Calculated properties

cubic GaAs(110) deposited on tetragonal AlGaAs2(112) [zincblende (110)], fit 2 by r2SCAN+rVV10 with dielectric-dependent hybrid r2SCAN band edges (remark: not checked against measurements) -> E_v(GaAs) - E_v(AlGaAs2) 0.30 eV, E_c(GaAs) - E_c(AlGaAs2) -0.21 eV; vs measured: the interface of GaAs with Ga0.5Al0.5As: valence band offset = 210 meV (GaAs's edge is the higher, deduced from modulation-doped p-channel heterojunction)
cubic GeTe(111) deposited on trigonal SrMg2Sb2(0001) by r2SCAN+rVV10 with HSE06 band edges -> E_v(GeTe) - E_v(SrMg2Sb2) 0.27 eV, E_c(GeTe) - E_c(SrMg2Sb2) -0.74 eV
tetragonal Ba3SiO5(001) deposited on cubic Lu2Ti2O7(100) by r2SCAN+rVV10 with HSE06 band edges -> E_v(Ba3SiO5) - E_v(Lu2Ti2O7) 1.58 eV, E_c(Ba3SiO5) - E_c(Lu2Ti2O7) 2.25 eV
trigonal CaIr2P2(10-10) deposited on tetragonal SnO2(110) by r2SCAN+rVV10 with HSE06 band edges -> E_v(CaIr2P2) - E_v(SnO2) 3.16 eV, E_c(CaIr2P2) - E_c(SnO2) 0.98 eV